Simulation summary

HSE06 run on HgPbTe4Zn2 [Pmm2], neutral point defect V_Zn, 32-atom host supercell, chemical potentials taken from the elemental phases (remark: doubtful: it includes the strain energy of another functional's geometry) finished: energy of formation = 1.86 eV